Within BLYP, hexagonal Mg₂PdAl (P6₃/mmc, #194) (remark: doubtful: it includes the strain energy of another functional's geometry) is found to have an enthalpy of formation of -0.6 eV per atom.

Sb substituting for Se (site 2 of 5) in Ga4Al4Te3Se5 (P3m1) (1 in 20) was studied in DFT-LDA (remark: doubtful: it includes the strain energy of another functional's geometry), where its substitution energy equals 2.1 eV.

Iridium-site silver (site 2 of 3) in orthorhombic V₃Ir₅ (Amm2, #38) (1 of 20 replaced) was studied in r2SCAN meta-GGA, where its electronic density of states near the Fermi level (within about 0.4 eV) equals 0.776 states/eV per atom.

The (110) facet of tetragonal V₃Cr₅ (P4/mmm, #123) (slab thickness = 4.0 Å) was studied in DFT-LDA, where its work function φ equals 4.6 eV.

A neutral Ti interstitial in TiSi7C8 (Cm) (64-atom cell) was studied in HSE06 hybrid DFT, where its calculated largest eigenvalue gap in the neighborhood of the Fermi level equals 1.743 eV and its calculated energy separation between the highest filled and lowest empty states equals 0.640 eV.

Within DFT (PBEsol), trigonal Hf₁₀Ga₆N (P-31m, #162) is found to have an enthalpy of formation of -0.7 eV per atom.

The (110) facet of C1b MnRhSb (slab thickness = 10.6 Å) was studied in vdW-DF2, where its electronic density of states near the Fermi level (within about 0.2 eV) equals 0.687 states/eV per atom, its near-EF spin polarization equals 0.46 % and its maximum local spin moment equals 3.733 μB.

The (101) facet of tetragonal Ru₂PtAl₃ (P4/mmm, #123) (slab thickness = 11.4 Å) was studied in SCAN+rVV10, where its work function φ equals 4.1 eV.

The (110) surface of CoSn4 (I41/acd) (8.7 Å film) was studied in r2SCAN meta-GGA, where its work function φ equals 4.4 eV.

Within r2SCAN meta-GGA, platinum-site lithium in monoclinic Rb₂PtTe₂ (C2/m, #12) (1 of 7 replaced) is found to have a calculated largest eigenvalue gap in the neighborhood of the Fermi level of 1.151 eV and a calculated energy separation between the highest filled and lowest empty states of 0.000 eV.

Within HISS, a 2D slab of MgAl₂Se₄ is found to have a calculated largest eigenvalue gap in the neighborhood of the Fermi level of 2.704 eV and a calculated energy separation between the highest filled and lowest empty states of 2.704 eV.

hexagonal MoN (P6₃/mmc, #194) was studied in HSE06 hybrid DFT, where its electronic density of states near the Fermi level (within about 0.4 eV) equals 0.301 states/eV per atom.

A neutral yttrium vacancy (next to 4 Se and 2 Te) in orthorhombic YAgSeTe (Cmm2, #35) (32-atom cell, chemical potentials of the pure elements) was studied in PET-OMat-S+D3(BJ) (machine-learned potential), where its ΔEf equals 6.0 eV.

BaSrTlInI6 (R3) was studied in HSE06 hybrid DFT (remark: doubtful: it includes the strain energy of another functional's geometry), where its alloy formation enthalpy from the R3 parent compounds BaSrTl₂I₆ and BaSrIn₂I₆ equals 0.146 meV atom⁻¹.

Within SOGGA, Ir2Pt2Ni (C2/m) (remark: doubtful: it includes the strain energy of another functional's geometry) is found to have an enthalpy of formation of 0.1 eV per atom.

rhombohedral Mo₂PtAl₉ (R3, #146) was studied in PBEsol+DMFT, where its largest screened d-shell local moment in the paramagnetic phase equals 0.216 μB and its maximum instantaneous local moment of a d shell equals 1.776 μB.

Sb4S3SeTe2 (R3m) was studied in rVV10, where its unit-cell edge length a equals 4.137 Å and its c lattice constant equals 57.45 Å.

L12 TmAl₃ was studied in PBEsol+SOC, where its electronic density of states near the Fermi level (within about 0.2 eV) equals 2.292 states/eV per atom, its maximum local spin moment equals 1.157 μB and its magnitude of the largest atomic orbital magnetic moment equals 2.044 μB.

Within PET-OMat-S (machine-learned potential), Cu3Sc2AlSiSe8 (P-4) is found to have a C44 of 21.04 GPa, a maximum phonon frequency at Γ (simulation cell) of 392.0 cm^-1, an alloy formation enthalpy from the P-4 parent compounds Cu₃Sc₃SiSe₈ and Cu₃Al₃SiSe₈ of 3.109 meV atom⁻¹, a polycrystalline Poisson's ratio ν (Hill average) of 0.356, a vL (polycrystal) of 3.889 km s⁻¹ and a polycrystalline shear wave velocity of 1.841 km s⁻¹.

Ge substituting for Al (next to 4 P) in Ga3Al2P3Sb2 (R3m) (12.5% Ge) was studied in r2SCAN+D3(BJ)+SOC, where its electronic density of states near the Fermi level (within about 0.4 eV) equals 0.081 states/eV per atom.

Vanadium-site iron in monoclinic HfV₂O₆ (C2/m, #12) (1 of 6 replaced) was studied in r2SCAN meta-GGA, where its calculated energy separation between the highest filled and lowest empty states equals 0.277 eV.

Within vdW-DF3-opt2, lanthanum-site hafnium in tetragonal LaScZn₂ (P4/mmm, #123) (1 of 8 replaced) (remark: doubtful: it includes the strain energy of another functional's geometry) is found to have a substitution energy of 1.0 eV.

Ga2TeSe (P63mc) was studied in rev-vdW-DF2, where its V/N equals 28 Å3/atom.

Within HSE06 hybrid DFT, a neutral arsenic antisite on the indium site (site 1 of 3) in monoclinic ordered InAs₀.₆Sb₀.₄ (C2/m, #12) (30-atom cell, chemical potentials of the pure elements) (remark: doubtful: it includes the strain energy of another functional's geometry) is found to have a ΔEf of 0.4 eV.